Q: What does rev-vdW-DF2 give for the decomposition of the NbH adsorbate to Nb and H adatoms on silicon-terminated NbSi<sub>2</sub>(10-12)?
A: The d<sub>TS</sub>(Nb-H), breaking bond is 2.67 Å, the magnitude of the TS imaginary frequency with the slab atoms held fixed is 318 cm-1, the q<sub>ads</sub>(TS), net Bader charge is 0.06 e and the change in forward activation energy on including zero-point energy is -0.04 eV.